Calculated properties

[PBEsol] CdTlAsCl6 in No. 149 (remark: without LO-TO splitting): maximum zone-center phonon frequency (no LO-TO splitting) = 254 cm^-1
[rev-vdW-DF2] Cd5S3Te2 in No. 119 (remark: without LO-TO splitting): maximum zone-center phonon frequency (no LO-TO splitting) = 255 cm^-1